According to HSE06, the Ge–Sc complex (Ge(Zr)–Sc(Zr)) in monoclinic ZrO₂ [P2₁/c, #14] (charge 0, spin 1/2, about C1 symmetry, nucleus: Zr with 7 O at 2.04 to 2.32 Å, 3.68 Å from the atom with the most spin) (remark: a lower, rearranged state exists; the isotropic part lacks core polarization) has an axial hyperfine parameter b of ⁹¹Zr (defined by A∥ = a + 2b) of -1.10 MHz.

At the PBEsol on HSE06 geometries level, the Sr–H complex (Sr(Hf)–Hᵢ) in HfZrO₄ [Pc, #7] (polar orthorhombic phase, Hf and Zr in alternate (001) planes, charge 0, spin 1/2, about C1 symmetry, nucleus: Zr with 7 O at 2.02 to 2.31 Å, 2.1 Å from the atom with the most spin) (remark: this charge is never the stable one; the isotropic part lacks core polarization) shows an axial hyperfine parameter b of ⁹¹Zr (defined by A∥ = a + 2b) of 0.67 MHz.